Formula, Symmetry, Case, Functional, Remark, Result
CoPdSi2, #4, "biaxial ε∥ = +2%, (001) plane", SevenNet-0 (machine-learned potential), -, volume 12.8 Å³ per atom
Ni2Zn2PAs, P4mm, -, PBEsol, -, formation energy -0.14 eV per atom
ordered Al0.25Ga0.75Bi, #215, -, PET-OMAD-S (machine-learned potential), -, bulk modulus 40 GPa
GeBiSbTe4, -, 2D form, r2SCAN, doubtful, electron affinity 4.25 eV
CdSb2TiS6, #146, -, PBEsol, -, volume 22.1 Å³ per atom
PbSi4C5, #156, -, r2SCAN, -, hole mass (harmonic mean over directions) 0.619 m_e
Ti4Ni4GeSi3, #6, at 4 GPa, PBEsol, -, density of states within about 0.4 eV of the Fermi level 0.517 states/eV per atom
ReSSe, #164, lattice fixed to that of WSSe, PBE+D3(BJ), -, mean distance to the nearest neighbour 2.437 Å; mean distance from the Re site to its 6 nearest neighbours 2.473 Å
Sn2Si2Ge3C, #8, -, PBE, -, shortest distance from C to its first shell of neighbours 2.066 Å; longest distance from C to its first shell of neighbours 2.312 Å
Mg2CdZnO4, #99, -0.8% uniaxial strain parallel to [110], MACE-MPA-0 (machine-learned potential), -, "energy relative to the unstrained cell 0.257 meV/atom; uniaxial stress, positive in tension -0.905 GPa"
HfTiNb2C2N2, #156, -1% uniaxial strain parallel to [11-20], r2SCAN, -, volume 10.9 Å³ per atom
K2SnCl6, P21/c, +1.6% biaxial strain in the (010) plane, r2SCAN, -, longest distance from Sn to its first shell of neighbours 2.455 Å